{"formula": "LiBiO3", "sg": "No. 161", "case": "P = 12 GPa", "xc": "GGA-PBEsol", "calculated smallest direct gap [eV]": 1.200, "experimental value": "LiBiO3 (Pccn) at ambient pressure: optical gap 1.8 eV (diffuse reflectance)"}
{"formula": "Ba5Bi3", "sg": "No. 193", "xc": "GGA-PBEsol", "remark": "doubtful", "density of states within about 0.4 eV of the Fermi level [states/eV per atom]": 0.443}